Calculations on a complex of a germanium dopant on a silicon site and an oxygen dopant on a carbon site (GeSi–OC) in 4H-SiC (P63mc) (4H polytype, charge 0, C1 symmetry, atom: the defect's O, with 2 Si as neighbours) with r2SCAN yield a largest principal self-force constant with all other atoms frozen of 37.7 eV/Å², an intermediate principal value of the onsite force-constant tensor Φii (all other atoms clamped) of 9.87 eV/Å² and an on-site IFC (softest axis, other atoms fixed) of 5.24 eV/Å². With RPBE//r2SCAN+rVV10, we obtain for the reaction 2 Sb (top layer) → Sb2(g) + a dimer vacancy (desorption of a group V dimer) at the two atoms of one dimer (bare Sb and bare Sb) on clean Si(001)-2×1, strained by −3.0% in its plane, with its top layer of Sb (2.22 nm² surface cell) (remark: not checked against measurements; for the first to leave a perfect terrace) a reaction energy to the separated products of 1.85 eV, a reaction energy to the adsorbed products, before desorption of 1.86 eV and an E_des of the gaseous product of -0.01 eV. Calculations on an O atom (bonded to 2 C) of gaseous 1-methoxy-2-methyl-2-propanol (Hmmp) (free gas-phase molecule) with PBEsol ΔSCF on r2SCAN+rVV10 geometries yield an O 1s CEBE (vs. vacuum, calibrated to one measured line) of 538.71 eV and an EB(O 1s) − EB(O 1s of O bonded to 2 H in gas-phase H2O) of -1.19 eV. With HSE06 ΔSCF, we obtain for an O atom (bonded to 2 Zr at 1.93 to 1.94 Å with an angle of 157°; 1.2 Å into the amorphous ZrO2 from the interface) in a stack of a-ZrO2 on a-SiO2 (remark: atoms' shifts narrowly missed their lab check; one small model of the interface) an O 1s chemical shift from the average binding energy in the bulk-like region of the amorphous ZrO2 of -0.47 eV. Calculations on a tin dopant on a sulfur site (SnS) in 3R-MoS2 (3a site, CN = 3 (Mo), d_avg = 2.40 Å) with HSE06 yield a closest tin–molybdenum distance, charge state 0 of 2.95 Å, a displacement of Sn from the lattice site in charge state 0 of 0.70 Å, a closest tin–molybdenum distance, charge state -1 of 2.77 Å, a displacement of Sn from the lattice site in charge state -1 of 0.50 Å, a closest tin–molybdenum distance, charge state -2 of 2.81 Å and a displacement of Sn from the lattice site in charge state -2 of 0.53 Å. Calculations on the dissociative attachment process e + GaF2Cl → F⁻ + GaFCl in the gas phase with PBE0-D3(BJ)//ωB97X-D3(BJ) (remark: not checked against measurements) yield a thermodynamic threshold (T = 0 K) of 1.76 eV. With r2SCAN, we obtain for hydrogen interstitial in a-InGaZnO4 (two H–In bonds (1.86 Å, 2.19 Å), first O neighbour of H at 2.47 Å, defect in the -1 charge state) (remark: a learned potential made the glass; this method's wavenumbers just missed their lab check) a maximum harmonic vibrational wavenumber of H of 1384 cm⁻¹ and a net charge on H by Bader partitioning of -0.46 e. Calculations on a complex of selenium on a lattice site and a monovacancy (SeSi–VSi) in diamond cubic Si (Fd-3m) (charge +1, spin 1/2, about Cs symmetry, nucleus: Si with 3 Si at 2.34 Å, with the most spin) with PBEsol on HSE06 geometries (remark: the isotropic part lacks core polarization) yield an isotropic HFCC of ²⁹Si of -219 MHz and an A_dip(²⁹Si) (A∥ = A_iso + 2A_dip) of -40.6 MHz. With PBEsol + harmonic transition-state theory on rescaled RPBE geometries and vibrations, we obtain for interstitial nitrogen diffusion in Co (P63/mmc) (ferromagnetic, in the slowest direction, along [001]) (remark: the same calculation in RPBE missed its lab check on diffusivities) a log10 diffusivity (m²/s, T = 100 °C) of -24.9, a log10 diffusivity (m²/s, T = 400 °C) of -16.8, a log10 diffusivity (m²/s, T = 800 °C) of -13.1, an activation energy for diffusion from the Arrhenius slope at 400 °C of 1.34 eV and a common logarithm of the diffusion frequency factor D₀ in m²/s at 400 °C of -6.8. Calculations on gaseous AgCl(PMe3) (name: chloro(trimethylphosphine)silver) with ωB97M-V without VV10//ωB97X-D3(BJ) yield an electric dipole moment of 10.19 D. Calculations on a single O atom adsorbed on free-standing puckered SnSe monolayer with rev-vdW-DF2 (remark: the same atoms are lower as another defect; depends on the cell's size; not checked against measurements) yield a formation energy for charge state q = 0, with O2 gas as the source of -0.66 eV. With r2SCAN+rVV10, we obtain for Al(Zr) substitutional point defect at the 180° domain wall with (100) wall plane in FE orthorhombic Pca2_1 ZrO2 (with the tetragonal pattern reversed and the polar layers in register, charge -1, defect at (0, 0, 0) of the non-polar parent's cell, one defect per 51 Å² of wall, wall moving with oxygen crossing the cation plane) (remark: not checked against measurements; the wall slides freely from some places; uncorrected for its images' field, which can attract the wall) a maximum cumulative energy rise as the domain wall passes the defect, easier direction of 0.328 eV and an overall activation energy for the domain wall to cross the defect, harder direction of 0.478 eV.